DFT results

heavily germanium-doped InAs (F-43m, 1.1×10²¹ dopant atoms/cm³ on 6.25% of the arsenic sites), periodic array of neutral dopants, at the undoped r2SCAN+rVV10 lattice, no spin-orbit coupling by LAK on r2SCAN geometries (remark: not checked against measurements) -> distance of E$_F$ below the VB edge (undoped host, equal number of holes, jellium countercharge) 0.271 eV
CoSi (P2$_1$3), freestanding 1.1-nm-thick (100)-oriented thin film, 20 atomic layers, both faces Co/Si-terminated and cut 0.87 Å above the next Co/Si layer, with 5.2 O atoms/nm² adsorbed in an ordered layer on the top face, 300 K, current along the more conductive in-plane <100> axis by PBEsol on rescaled r2SCAN geometries (remark: not checked against measurements) -> G$_{ball}$/W (ΔE$_F$ = -0.2 eV) 3.57 G₀/nm, G$_{ball}$/W (ΔE$_F$ = -0.1 eV) 2.53 G₀/nm, G$_{ball}$/W (ΔE$_F$ = +0.1 eV) 3.50 G₀/nm, G$_{ball}$/W (ΔE$_F$ = +0.2 eV) 3.06 G₀/nm